Computed values

crystal	space group	case	method	remark	result
Eu2FeH6	Fm-3m	(001) plane strained biaxially by +1%, remaining dimensions unchanged	DFT-r2SCAN	without LO-TO splitting	highest-frequency Γ mode without LO–TO splitting 1612 cm⁻¹
RbSrIrH6	F-43m	-	WC	-	computed minimum direct band gap 3.082 eV
Sc2SnS	R-3m	-	DFT-r2SCAN	-	volume per atom 20.9 Å³ per atom
MgAg2SnSSe3	Cm	-	HLE17	-	electron effective mass 0.21 mₑ
TaCuZn2	P4mm	-	DFT-r2SCAN	-	phonon contribution to the basal-plane electrical resistivity at 300 K 9.899 μΩ·cm; phonon-limited electrical resistivity ρc at 300 K 16.17 μΩ·cm; electron-phonon coupling strength λ 0.372; electronic mean free path ℓ at 300 K 10.02 nm
BaCuAs2	Cmcm	(001) plane strained biaxially by -1.5%, remaining dimensions unchanged	DFT-r2SCAN	doubtful	E_strain 4.862 meV atom⁻¹
CaTeF6	Fm-3m	-	SevenNet-0 (machine-learned potential)	without LO-TO splitting	highest-frequency Γ mode without LO–TO splitting 519 cm⁻¹
ScPb	Cmcm	-	PET-MAD-S 1.6 (machine-learned potential)	without LO-TO splitting	highest-frequency Γ mode without LO–TO splitting 202 cm⁻¹
Zr2TiAu	P4/mmm	+1.6% equibiaxial strain in (100)	MS2	doubtful	average vF 2.410 10⁵ m/s
Ir4PdAuZn6	I4/mmm	-	DFT-HSE06	-	near-Fermi-level density of states (DOS, window half-width ≈ 0.4 eV) 0.280 states/eV per atom
LaZn2InGe	Imm2	-	rSCAN	-	near-Fermi-level density of states (DOS, window half-width ≈ 0.2 eV) 0.373 states/eV per atom
Pb3SnO6	R-3	-1% uniaxial deformation along [11-20]	MACE-MPA-0+D3(BJ) (machine-learned potential)	-	E_strain -4.065 meV atom⁻¹; applied uniaxial stress (σ > 0 for tension) 0.463 GPa
TaAgAl	I4mm	-	DFT-HSE06	-	stiffness matrix element C13 131.5 GPa; stiffness matrix element C33 132.7 GPa; stiffness matrix element C44 92.93 GPa; isotropic Poisson ratio (VRH) 0.346; vL (polycrystal) 4.393 km/s; polycrystalline transverse sound velocity 2.132 km/s
AlBP2	R3m	at 1.5 gigapascals	DFT-PBEsol	-	computed electronic band gap 0.29 eV
NaTlZnS2	C2/m	-	r²SCAN+SOC	-	ΔHf -0.86 eV per atom
MgZn2As2	P-3m1	constrained to the MgZn2P2 lattice	DFT-PBEsol	-	lowest optical-branch frequency at the BZ center (negative for an imaginary mode) 86.44 cm⁻¹